Crystal & System & Method & Remark & Result \\
\hline
gas-phase reaction e + Co(CO)(NO) → NO⁺ + Co(CO) + 2e & - & ωB97M-V//ωB97X-D3(BJ) & not checked against measurements; spin-contaminated & 0 K thermochemical threshold energy 11.24 eV \\
the aqueous cleavage of the Si-N bond of Si(NH2)(OH)2-NH2 (a cluster model of silicon nitride) by OH⁻ & 3 further explicit waters, etchant at 1 mol/L, associative path & ωB97M-V/SMD//B3LYP-D4 & this method missed its lab check; ωB97M-V's Si-N barriers are far below those from measured etch rates & ΔG‡(25 °C, largest rise from reactants or any earlier minimum) 48.0 kJ/mol; log10 of the Eyring rate constant per bond (s⁻¹) at 25 °C and 1 M etchant 4.4; dilute-limit log k at 25 °C (k = second-order Eyring rate constant per bond in M⁻¹ s⁻¹) 4.4 \\
the reaction SiHF* → SiH* + F* on Mo(321) & - & r2SCAN+rVV10//rev-vdW-DF2 & not checked against measurements & surface reaction energy ΔE, each adsorbate in its own cell -0.61 eV \\
anation of aqueous [Zn(H$_2$O)$_6$]²⁺ by Br⁻ yielding [ZnBr(H$_2$O)$_5$]⁺ + H$_2$O & - & r2SCAN-D4/SMD//B3LYP-D4 with 12 explicit outer waters & the same calculation in ωB97M-V/SMD missed its lab check; the method's mean absolute error on like measurements is 1.9 log units & lg K for complex formation at 25 °C -0.4 \\